compound  system  method  remark  E_B(Zr 3d5/2) − E_B(substrate Zr 3d5/2) [eV]
clean (1̄11)-oriented monoclinic ZrO₂ surface  surface Zr atom (bonded to 5 O, and to Cl of the adsorbate; 0.8 Å below the adsorbate-free surface's top heavy atom) beside the adsorbed product of the step TiCl3* → TiCl2* + Cl* (earlier: TiCl4 dissociates at its bond to Cl), coverage = 0.75/nm2  PBEsol ΔSCF on r2SCAN+rVV10 geometries  its lab check passed, but had no case like this; the product may have lower forms; less sure for a transition metal in a compound  0.02